Computed values

r²SCAN gives intermetallic SrMg5Al2 [Immm, #71] a volume-normalised absorption cross-section of a small spherical particle in water over 400–700 nm of 11 μm²/μm³ and a volume-normalised absorption cross-section of a small spherical particle in water over 700–1350 nm of 4.0 μm²/μm³.
r²SCAN predicts that Y2Pt4GaSn3 [P-4m2] has a volume-normalised absorption cross-section of a small spherical particle in water over 400–700 nm of 21 μm²/μm³ and a volume-normalised absorption cross-section of a small spherical particle in water over 700–1350 nm of 7.3 μm²/μm³.
r²SCAN predicts that intermetallic Li4Au5 [I4/mmm, #139] has a volume-normalised absorption cross-section of a small spherical particle in water over 400–700 nm of 27 μm²/μm³ and a volume-normalised absorption cross-section of a small spherical particle in water over 700–1350 nm of 4.0 μm²/μm³.
r²SCAN predicts that intermetallic Pd5Cu7 [C2/m, #12] has a volume-normalised absorption cross-section of a small spherical particle in water over 400–700 nm of 20 μm²/μm³ and a volume-normalised absorption cross-section of a small spherical particle in water over 700–1350 nm of 4.7 μm²/μm³.
r²SCAN gives ReIr2 [Cmcm] a volume-normalised absorption cross-section of a small spherical particle in water over 400–700 nm of 7.0 μm²/μm³ and a volume-normalised absorption cross-section of a small spherical particle in water over 700–1350 nm of 3.0 μm²/μm³.
r²SCAN predicts that intermetallic Ca2Pd15Ag2 [R-3m, #166] has a volume-normalised absorption cross-section of a small spherical particle in water over 400–700 nm of 20 μm²/μm³ and a volume-normalised absorption cross-section of a small spherical particle in water over 700–1350 nm of 4.4 μm²/μm³.
r2SCAN+rVV10 predicts that intermetallic BaAgInBi2 [I-4m2, #119] has a volume-normalised absorption cross-section of a small spherical particle in water over 400–700 nm of 10 μm²/μm³ and a volume-normalised absorption cross-section of a small spherical particle in water over 700–1350 nm of 3.2 μm²/μm³.
r²SCAN predicts that CaLaPtCu [F-43m] has a volume-normalised absorption cross-section of a small spherical particle in water over 400–700 nm of 21 μm²/μm³ and a volume-normalised absorption cross-section of a small spherical particle in water over 700–1350 nm of 11 μm²/μm³.
r²SCAN gives Ca2MgSi2 (calcium magnesium silicide) [P4/mbm, #127] a volume-normalised absorption cross-section of a small spherical particle in water over 400–700 nm of 13 μm²/μm³ and a volume-normalised absorption cross-section of a small spherical particle in water over 700–1350 nm of 8.7 μm²/μm³.
r²SCAN predicts that YSc2ZrN4 (yttrium scandium zirconium nitride) [R3m, #160] has a volume-normalised absorption cross-section of a small spherical particle in water over 400–700 nm of 6.4 μm²/μm³ and a volume-normalised absorption cross-section of a small spherical particle in water over 700–1350 nm of 29 μm²/μm³.
r²SCAN predicts that La2MoC2 (lanthanum molybdenum carbide) [P4_2/mnm, #136] has a volume-normalised absorption cross-section of a small spherical particle in water over 400–700 nm of 15 μm²/μm³ and a volume-normalised absorption cross-section of a small spherical particle in water over 700–1350 nm of 4.9 μm²/μm³.
r²SCAN gives ScHf2ZrP4 (scandium hafnium zirconium phosphide) [P2/m, #10] a volume-normalised absorption cross-section of a small spherical particle in water over 400–700 nm of 18 μm²/μm³ and a volume-normalised absorption cross-section of a small spherical particle in water over 700–1350 nm of 12 μm²/μm³.
r²SCAN predicts that DyMn6Ge6 (dysprosium manganese germanide) [P6/mmm, #191] has a volume-normalised absorption cross-section of a small spherical particle in water over 400–700 nm of 12 μm²/μm³ and a volume-normalised absorption cross-section of a small spherical particle in water over 700–1350 nm of 4.0 μm²/μm³.
r²SCAN gives SrMgAg2Au4 [R-3m] a volume-normalised absorption cross-section of a small spherical particle in water over 400–700 nm of 28 μm²/μm³ and a volume-normalised absorption cross-section of a small spherical particle in water over 700–1350 nm of 3.4 μm²/μm³.
r²SCAN gives intermetallic TiNb2Sn [P4_2/mmc, #131] a volume-normalised absorption cross-section of a small spherical particle in water over 400–700 nm of 13 μm²/μm³ and a volume-normalised absorption cross-section of a small spherical particle in water over 700–1350 nm of 4.7 μm²/μm³.
r²SCAN predicts that intermetallic Ca2TiIr3 [P6_3/mmc, #194] has a volume-normalised absorption cross-section of a small spherical particle in water over 400–700 nm of 14 μm²/μm³ and a volume-normalised absorption cross-section of a small spherical particle in water over 700–1350 nm of 4.7 μm²/μm³.